First-principles data

A surface Hf atom (bonded to 4 O, and to F of the adsorbate; 0.6 Å below the adsorbate-free surface's top heavy atom) beside reacted MoF6 (split into F4Mo (on Hf and O) and 2 × F (on Hf)) on clean m-HfO2(001) (surface coverage 0.95 nm⁻²) was studied in PBEsol ΔSCF on r2SCAN+rVV10 geometries (remark: its lab check passed, but had no case like this; the surface is metastable, as it has a lower form; other products may be lower; less sure for a transition metal in a compound), where its Hf 4f7/2 CLS relative to the substrate component equals 0.11 eV.